Calculated properties

Compound & Case & Functional & Result \\
\hline
WMoSe$_{4}$ & 2D sheet & DFT (LDA) & EA 3.90 eV \\
rock-salt MgO & +1.5% uniaxial strain along [111] & rSCAN & hole conductivity effective mass (directional harmonic mean) 0.876 m_0 \\